Computed values

Calculations on C diffusion along the Σ11 (113)[11̄0] symmetric tilt grain boundary in fcc Rh with RPBE (remark: the same calculation in r2SCAN missed its lab check) yield a segregation energy from the energetically most favorable site in bulk rhodium (negative if exothermic) of -0.22 eV.